At the r2SCAN+rVV10 level, the band of the antisymmetric C-H stretch of CH3 bonded to O (6 modes per cell) at the reacting site after the step Hf-O-H* + Ti(OMe)4 → Hf-O-Ti(OMe)3* + MeOH (earlier: HfCl4 binds at O-H and loses Cl as HCl, then H2O replaces the grafted group's Cl with OH, releasing HCl (three times)) on hydroxylated (101) face of α-cristobalite SiO2 with 4.9 OH nm⁻² present as single silanols (slab model with a cell area of 1.6 nm²) (remark: the product may have lower forms) shows an average length of the stretching bonds of 1.094 Å and a longitudinal interatomic force constant (Cartesian IFC) of the bond of 29.5 eV/Å².